DFT results

crystal, case, method, remark, result
the reaction (CH3)2NNH2* → CH3N(CH2)NH2* + H* on Mo(110) precovered with 2.3 acac per nm², "1.75 nm² cell, acac: acetylacetonate", harmonic transition-state theory on optB88-vdW//rev-vdW-DF2, "the same calculation in rev-vdW-DF2 missed its lab check on clean surfaces' barriers; the layer has a lower arrangement that the search missed; may be too fast, as any rise to the separated fragments isn't counted", log10 k_fwd (s⁻¹) at 200 °C 8.2; log10 k_fwd (s⁻¹) at 300 °C 9.1; log10 k_fwd (s⁻¹) at 400 °C 9.6
the reaction Co(CH2CHCH2)(CO)3* → Co(CO)3* + CH2CHCH2* on Co/Si-terminated CoSi(100) precovered with 5.1 CH3 per nm², 1.56 nm² cell, harmonic transition-state theory on optB88-vdW//rev-vdW-DF2, "the same calculation in rev-vdW-DF2 missed its lab check on clean surfaces' barriers; the barrier may be too high, as the path starts above the reactants' lowest state; may be too fast, as any rise to the separated fragments isn't counted", "log10 k_fwd (s⁻¹) at 200 °C -3.8; log10 k_fwd (s⁻¹) at 300 °C -0.8; log10 k_fwd (s⁻¹) at 400 °C 1.2; log10 of the reactive sticking coefficient at 300 °C, neglecting site blocking by the layer -8.4"
the reaction SiF4* → SiF3* + F* on Ir(100), -, harmonic transition-state theory on r2SCAN+rVV10//rev-vdW-DF2, the same calculation in rev-vdW-DF2 missed its lab check on barriers, "log10 k_fwd (s⁻¹) at 200 °C 4.0; log10 k_fwd (s⁻¹) at 300 °C 5.3; log10 k_fwd (s⁻¹) at 400 °C 6.3; log10 of the reverse rate constant in s⁻¹ at 300 °C, per site at unit coverages 5.6; log10 of the reactive sticking coefficient at 300 °C -7.0"
surface reaction SiH2Cl2(ads) → SiH2Cl(ads) + Cl(ads) on Ni/Si-terminated NiSi(111) initially covered with CO at 8.6 per nm², in-plane cell area 1.16 nm², harmonic transition-state theory on rev-vdW-DF2, "this method missed its lab check on clean surfaces' barriers; the surface itself rearranges; the barrier may be too high, as the path starts above the reactants' lowest state; the layer rearranges into a higher form than its reference, and a lower one may exist", log10 k_fwd (s⁻¹) at 200 °C -19.8; log10 k_fwd (s⁻¹) at 300 °C -14.3; log10 k_fwd (s⁻¹) at 400 °C -10.5
"Si3H8(ads) → SiH3SiHSiH3(ads) + H(ads) on Si-terminated TaSi2(10-12), CH3O-precovered at 7.9 nm⁻²", in-plane cell area 1.53 nm², harmonic transition-state theory on RPBE//rev-vdW-DF2, "the surface itself rearranges; the layer rearranges into a lower form than its reference; an adsorbed state may be short-lived; it may split as it lands; the layer has a lower arrangement that the search missed; counts from the reactant's rearranged layer; the top may be too high, as its layer is in a higher form than the reactant's; the search may have missed a lower arrangement of the layer; may include a further rebuilding of the surface; getting through the layer probably has a higher barrier; only an estimate, as no saddle converged; further bonds break past the saddle; the reactant is unbound in this method, so this means little", log10 k_fwd (s⁻¹) at 200 °C -17.1; log10 k_fwd (s⁻¹) at 300 °C -12.4; log10 k_fwd (s⁻¹) at 400 °C -9.1
Ni(tmeda)Cl2(ads) + Al(C2H5)2(ads) → Ni(tmeda)Cl(ads) + Al(C2H5)2Cl(ads) on Ni2Al3(10-11) with Al termination, tmeda: tetramethylethylenediamine, harmonic transition-state theory on optB88-vdW//rev-vdW-DF2, the same calculation in rev-vdW-DF2 missed its lab check on barriers, "base-10 logarithm of the per-site forward rate constant in s⁻¹ at 200 °C and unit coverages 5.1; base-10 logarithm of the per-site forward rate constant in s⁻¹ at 300 °C and unit coverages 6.3; base-10 logarithm of the per-site forward rate constant in s⁻¹ at 400 °C and unit coverages 7.1; log10 of the reverse rate constant in s⁻¹ at 300 °C, per site at unit coverages 1.1"
HCHO(ads) → CH2(ads) + O(ads) on Rh(111) at a CH2CHCH2 precoverage of 3.0 nm⁻², in-plane cell area 1.01 nm², harmonic transition-state theory on optB88-vdW//rev-vdW-DF2, the same calculation in rev-vdW-DF2 missed its lab check on clean surfaces' barriers, "log10 k_fwd (s⁻¹) at 200 °C 2.2; log10 k_fwd (s⁻¹) at 300 °C 4.1; log10 k_fwd (s⁻¹) at 400 °C 5.5; log10 of the reverse rate constant in s⁻¹ at 300 °C, per site at unit coverages 2.3"
reaction Ta((CH3)3CN)(N(CH3)2)3(NH3)* → Ta((CH3)3CN)(N(CH3)2)2(NH3)* + N(CH3)2* on N-terminated ε-TaN(10-11), -, harmonic transition-state theory on rev-vdW-DF2, this method missed its lab check on barriers; a pose with a barely broken bond is lower, log10 k_fwd (s⁻¹) at 200 °C 12.6; log10 k_fwd (s⁻¹) at 300 °C 12.6; log10 k_fwd (s⁻¹) at 400 °C 12.6
reaction Al(Me-amd)Cl* → AlCl* + Me-amd* on Al/Cu-terminated η2-CuAl(001) (axes b < c < a), "Me-amd: N,N'-dimethylacetamidinate", harmonic transition-state theory on RPBE//rev-vdW-DF2, the saddle has no imaginary mode on a rigid slab, "log10 k_fwd (s⁻¹) at 200 °C 5.9; log10 k_fwd (s⁻¹) at 300 °C 7.3; log10 k_fwd (s⁻¹) at 400 °C 8.3; log10 of the reverse rate constant in s⁻¹ at 300 °C, per site at unit coverages 8.1"
the reaction SiH2I2* → SiHI2* + H* on Si-terminated tetragonal WSi2(112) precovered with 8.0 Cl per nm², 1.24 nm² cell, harmonic transition-state theory on optB88-vdW//rev-vdW-DF2, "the same calculation in rev-vdW-DF2 missed its lab check on clean surfaces' barriers; the surface itself rearranges; the layer rearranges into a lower form than its reference; the layer has a lower arrangement that the search missed; counts from the reactant's rearranged layer; the top may be too high, as its layer is in a higher form than the reactant's; may include a further rebuilding of the surface; no saddle was found on the path", log10 k_fwd (s⁻¹) at 200 °C -0.5; log10 k_fwd (s⁻¹) at 300 °C 2.1; log10 k_fwd (s⁻¹) at 400 °C 3.9
N2H4* → 2 NH2* on C2H5-precovered Ru(10-15) (5.9 C2H5/nm²), in-plane cell area 1.35 nm², harmonic transition-state theory on r2SCAN+rVV10//rev-vdW-DF2, "the same calculation in rev-vdW-DF2 missed its lab check on clean surfaces' barriers; the layer has a lower arrangement that the search missed; the layer rearranges into a higher form than its reference, and a lower one may exist; the search may have missed a lower arrangement of the layer", "log10 k_fwd (s⁻¹) at 200 °C 4.2; log10 k_fwd (s⁻¹) at 300 °C 5.7; log10 k_fwd (s⁻¹) at 400 °C 6.7; log10 of the reverse rate constant in s⁻¹ at 300 °C, per site at unit coverages -14.7"
the reaction SiClCH3* → SiCH3* + Cl* on Mo/Si-terminated tetragonal MoSi2(110), -, harmonic transition-state theory on RPBE//rev-vdW-DF2, -, "log10 k_fwd (s⁻¹) at 200 °C 12.3; log10 k_fwd (s⁻¹) at 300 °C 12.4; log10 k_fwd (s⁻¹) at 400 °C 12.4; log10 of the reverse rate constant in s⁻¹ at 300 °C, per site at unit coverages 8.4"
reaction Hf(HN(CH3)2)(N(CH3)2)2CpN* → Hf(N(CH3)2)2CpN* + HN(CH3)2* on Hf/N-terminated HfN(100), -, harmonic transition-state theory on rev-vdW-DF2, "this method missed its lab check on barriers; the barrier may be far too high, as the path may not begin at the reactant's lowest pose", "log10 k_fwd (s⁻¹) at 200 °C 3.7; log10 k_fwd (s⁻¹) at 300 °C 5.6; log10 k_fwd (s⁻¹) at 400 °C 7.0; log10 of the reverse rate constant in s⁻¹ at 300 °C, per site at unit coverages 2.4"
Al(C2H5)2Cl* → Al(C2H5)2* + Cl* on Al/Cu-terminated θ-CuAl2(101), -, harmonic transition-state theory on RPBE//rev-vdW-DF2, -, "log10 k_fwd (s⁻¹) at 200 °C 11.4; log10 k_fwd (s⁻¹) at 300 °C 11.6; log10 k_fwd (s⁻¹) at 400 °C 11.8; log10 of the reverse rate constant in s⁻¹ at 300 °C, per site at unit coverages 11.6; log10 of the reactive sticking coefficient at 300 °C -2.6"
reaction Ru(EtCp)2* → Ru(EtCp)* + (EtCp)* on Al-terminated RuAl(100) precovered with 13.6 H per nm², in-plane cell area 1.61 nm², harmonic transition-state theory on r2SCAN+rVV10//rev-vdW-DF2, "the same calculation in rev-vdW-DF2 missed its lab check on clean surfaces' barriers; DFT didn't follow the whole path; may be too fast, as any rise to the separated fragments isn't counted", log10 k_fwd (s⁻¹) at 200 °C -2.6; log10 k_fwd (s⁻¹) at 300 °C 0.0; log10 k_fwd (s⁻¹) at 400 °C 1.9
the reaction Ru(cyclo[CH2CHCHCHCHCH])(CO)3* → Ru(CO)3* + cyclo[CH2CHCHCHCHCH]* on Ru/Si-terminated CsCl-type RuSi(110), -, harmonic transition-state theory on optB88-vdW//rev-vdW-DF2, "the same calculation in rev-vdW-DF2 missed its lab check on barriers; an adsorbate's ring lies on the surface, and has nearly left its metal; only an estimate, as no saddle converged", log10 k_fwd (s⁻¹) at 200 °C 9.1; log10 k_fwd (s⁻¹) at 300 °C 9.9; log10 k_fwd (s⁻¹) at 400 °C 10.4
cyclo[C(CH3)(SiI)CHCHCHCH]* → cyclo[C(CH3)(Si)CHCHCHCH]* + I* on the Si-terminated HfSi(210) surface (b < c < a setting), -, harmonic transition-state theory on optB88-vdW//rev-vdW-DF2, "the same calculation in rev-vdW-DF2 missed its lab check on barriers; no saddle, as the path falls straight to the products", "log10 k_fwd (s⁻¹) at 200 °C 9.8; log10 k_fwd (s⁻¹) at 300 °C 10.2; log10 k_fwd (s⁻¹) at 400 °C 10.5; log10 of the reverse rate constant in s⁻¹ at 300 °C, per site at unit coverages 11.9"
reaction Ni(tmeda)(C2H5)Cl* → Ni(tmeda)Cl* + C2H5* on Ni(111), tmeda: tetramethylethylenediamine, harmonic transition-state theory on rev-vdW-DF2, "this method missed its lab check on barriers; the barrier may be too low, as DFT didn't follow the whole path", "log10 k_fwd (s⁻¹) at 200 °C 10.8; log10 k_fwd (s⁻¹) at 300 °C 11.1; log10 k_fwd (s⁻¹) at 400 °C 11.3; log10 of the reverse rate constant in s⁻¹ at 300 °C, per site at unit coverages 4.5"
reaction Zr(MeCp)2* → Zr(cyclo[C(CH2)CHCHCHCH])(MeCp)* + H* on Al-terminated D023-ZrAl3(110), -, harmonic transition-state theory on r2SCAN+rVV10//rev-vdW-DF2, the same calculation in rev-vdW-DF2 missed its lab check on barriers, "log10 k_fwd (s⁻¹) at 200 °C -0.4; log10 k_fwd (s⁻¹) at 300 °C 1.9; log10 k_fwd (s⁻¹) at 400 °C 3.5; log10 of the reverse rate constant in s⁻¹ at 300 °C, per site at unit coverages 5.8"
the reaction iPr-dad* → CH3CH(CH2)NCHCHNCH(CH3)CH3* + H* on Al-terminated NiAl(100), "iPr-dad: 1,4-diisopropyl-1,4-diazabutadiene", harmonic transition-state theory on optB88-vdW//rev-vdW-DF2, the same calculation in rev-vdW-DF2 missed its lab check on barriers, "log10 k_fwd (s⁻¹) at 200 °C -1.2; log10 k_fwd (s⁻¹) at 300 °C 1.2; log10 k_fwd (s⁻¹) at 400 °C 3.0; log10 of the reverse rate constant in s⁻¹ at 300 °C, per site at unit coverages -4.4; log10 of the reactive sticking coefficient at 300 °C 0.0"
reaction HCl* → Cl* + H* on Ni-terminated δ-Ni2Si(100) (axes b < a < c) precovered with 3.8 SiCl per nm², in-plane cell area 1.05 nm², harmonic transition-state theory on RPBE//rev-vdW-DF2, -, "log10 k_fwd (s⁻¹) at 200 °C 10.8; log10 k_fwd (s⁻¹) at 300 °C 11.0; log10 k_fwd (s⁻¹) at 400 °C 11.2; log10 of the reverse rate constant in s⁻¹ at 300 °C, per site at unit coverages 6.2"
reaction SiH2I2* → SiH2I* + I* on Si-terminated IrSi(011) (axes b < a < c) precovered with 8.9 Cl per nm², in-plane cell area 1.57 nm², harmonic transition-state theory on rev-vdW-DF2, this method missed its lab check on clean surfaces' barriers; it may split as it lands; DFT didn't follow the whole path, log10 k_fwd (s⁻¹) at 200 °C 5.1; log10 k_fwd (s⁻¹) at 300 °C 6.2; log10 k_fwd (s⁻¹) at 400 °C 7.0
dissociation of adsorbed SiBr3CH3 into adsorbed SiBr2CH3 and Br on Si/Ti-terminated C54 TiSi2(131) (a < b < c setting), -, harmonic transition-state theory on rev-vdW-DF2, this method missed its lab check on barriers, "log10 k_fwd (s⁻¹) at 200 °C 12.0; log10 k_fwd (s⁻¹) at 300 °C 12.2; log10 k_fwd (s⁻¹) at 400 °C 12.3; log10 of the reverse rate constant in s⁻¹ at 300 °C, per site at unit coverages -9.0; log10 of the reactive sticking coefficient at 300 °C 0.0"
reaction CH3* → CH2* + H* on Al-terminated γ-TiAl(110) precovered with 10.2 CH3 per nm², in-plane cell area 1.37 nm², harmonic transition-state theory on rev-vdW-DF2, "this method missed its lab check on clean surfaces' barriers; the surface itself rearranges; the layer rearranges into a lower form than its reference; the layer has a lower arrangement that the search missed; counts from the reactant's rearranged layer; the top may be too high, as its layer is in a higher form than the reactant's; may include a further rebuilding of the surface", "log10 k_fwd (s⁻¹) at 200 °C 9.5; log10 k_fwd (s⁻¹) at 300 °C 10.1; log10 k_fwd (s⁻¹) at 400 °C 10.5; log10 of the reverse rate constant in s⁻¹ at 300 °C, per site at unit coverages 0.0"